First-principles data

Formula  Symmetry  System  Theory  Remark  Substitutional energy [eV]
Ca4BiAs  I4mm, no. 107  As-site P (P_As), 1/5 substitution  DFT-LDA  doubtful: it includes the strain energy of another functional's geometry  0.29
HfWTi2O8  Pmm2, no. 25  Ti-site In (In_Ti) (site 1 of 2), 1/4 substitution  r2SCAN meta-GGA  doubtful: it includes the strain energy of another functional's geometry  3.77
InGa2Al2Sb5  R3m  Sn substituting for Sb (next to 1 Al and 3 Ga), 1 in 20  optB88-vdW  doubtful: it includes the strain energy of another functional's geometry  0.69
Ti2ZrN3  I4/mmm, no. 139  Ti-site Sn (Sn_Ti), 1/10 substitution  PET-OMAD-S (machine-learned potential)  -  6.05
LaPd2Sb2  P4/nmm, no. 129  La-site K (K_La), 1/6 substitution  DFT-LDA  -  2.13
Li9Al4  P-1, no. 2  Al-site Ge (Ge_Al) (site 1 of 2), 1/8 substitution  GGA-PBEsol  -  -0.73
GeSi5N8  Pm  C substituting for N (site 6 of 8), 1 in 24  GGA-PBEsol  -  3.64
ZrTiTe4  P2/m, no. 10  Ti-site Al (Al_Ti), 1/4 substitution  GGA-PBE  doubtful: it includes the strain energy of another functional's geometry  1.51
Mg2CdZnO4  Cm, no. 8  Cd-site Ga (Ga_Cd) (site 2 of 2), 1/4 substitution  r2SCAN+D3(BJ)-ATM+SOC  doubtful: it includes the strain energy of another functional's geometry  -0.16
In3GaO6  R3, no. 146  In-site W (W_In) (site 3 of 3), 1/12 substitution  GGA-PBE  doubtful  1.06
BaSi6N8  Imm2, no. 44  N-site C (C_N) (site 3 of 3), 1/16 substitution  GGA-PBE  -  3.83
NbMoS2Se2  P-6m2, no. 187  Nb-site Sb (Sb_Nb), 1/4 substitution  r2SCAN+rVV10  doubtful: it includes the strain energy of another functional's geometry  4.64
demicheleite-(Br) (bismuth sulfide bromide)  Pnma, no. 62  Bi-site Pb (Pb_Bi), 1/8 substitution  r2SCAN+rVV10  doubtful: it includes the strain energy of another functional's geometry  0.84
orthorhombic magnesium silicon nitride  Pna21, no. 33  N-site C (C_N) (site 1 of 2), 1/16 substitution  GGA-PBE  doubtful: it includes the strain energy of another functional's geometry  3.88
NaLiCr2F8  Immm  Pb substituting for Cr, 1 in 6  r2SCAN meta-GGA  doubtful: it includes the strain energy of another functional's geometry  4.08
MgCdTe2  P-4m2  Ag substituting for Mg, 1 in 8  GGA-PBE  doubtful: it includes the strain energy of another functional's geometry  2.65
CoNi3Si8  P4/mmm, no. 123  Ni-site Fe (Fe_Ni) (site 1 of 2), 1/12 substitution  GGA-PBE  -  -0.72
TaPtS3Se  P3m1, no. 156  S-site As (As_S) (site 2 of 3), 1/12 substitution  PET-MAD-S 1.6 (machine-learned potential)  doubtful: it includes the strain energy of another functional's geometry  0.82
Al13Os4  P-1, no. 2  Al-site Fe (Fe_Al) (site 7 of 7), 1/26 substitution  r2SCAN+rVV10  doubtful: it includes the strain energy of another functional's geometry  0.77
TaNbVN3  P3m1, no. 156  Ta-site Sb (Sb_Ta), 1/4 substitution  GGA-PBEsol  doubtful: it includes the strain energy of another functional's geometry  6.21
CaBe2Ge2  P4/nmm  Hf substituting for Ca, 1 in 8  GGA-PBE  -  1.49
D019 MgCd3  P63/mmc, no. 194  Cd-site Hg (Hg_Cd), 1/18 substitution  PET-MAD-S 1.6 (machine-learned potential)  -  -0.03
PbFe2ZrO6  R3  Ba substituting for Pb, 1 in 4  GGA-PBE  -  -3.53
VRu2Fe  Fm-3m, no. 225  vanadium-site Mo (Mo_V), 1/8 substitution  GGA-PBEsol  -  0.92